First-principles data

Within r2SCAN+U, the (10-12) surface of Ca2VO3 in P-3m1 (remark: with the H2O split) is found to have an adsorption energy of H2O on a metal or metalloid ion of -1.07 eV and an adsorption energy of H2O on a metal or metalloid ion less that of NH3 of -0.37 eV.

W2B in I4/mcm was studied in PBEsol, where its shear modulus equals 168 GPa and its Young's modulus equals 434 GPa.